MACE-MPA-0 (machine-learned potential) run on V2MoCr [Fm-3m], neutral V-on-Mo antisite, 32-atom cell, from the pure elements finished: E_f = 0.12 eV
HISS run on Cs2InCrI6 [Fm-3m] (remark: not the ground state) finished: magnetic moment = 0.30 μB/atom
GGA-PBEsol run on La2Y2Sc2O9 [Cm], neutral oxygen monovacancy (site 6 of 9), 30-atom cell, from the pure elements finished: E_f = 6.06 eV
GGA-PBEsol run on Cu2CdGeTe4 [I-42m], Ti substituting for Cd, 1 in 5 (remark: doubtful) finished: energy of substitution = 0.25 eV
GGA-PBEsol run on ZrPt2Si2 [P4/nmm], (100) facet, 3.9 Å film (remark: doubtful) finished: mean density of states in a window of roughly ±0.2 eV centred on EF = 0.698 states/eV per atom
HSE run on LaY2Ir7Cu2 [C2/m] finished: mean density of states in a window of roughly ±0.4 eV centred on EF = 0.515 states/eV per atom
DD-RSH-CAM run on CaCrF5 [C2/c], lutetium replacing calcium, 1 in 4 finished: calculated largest gap near EF = 5.430 eV, calculated HOMO-LUMO gap = 2.171 eV, net spin magnetic moment per cell = 13 μB, maximum spin magnetic moment on a single atom = 3.002 μB
r²SCAN run on Fe3NiN [Pm-3m], Co substituting for Ni, 1 in 8 finished: mean density of states in a window of roughly ±0.4 eV centred on EF = 0.703 states/eV per atom, electron spin polarization in an energy window around EF = -75.44 %, net spin magnetic moment per cell = 71.69 μB, maximum spin magnetic moment on a single atom = 2.675 μB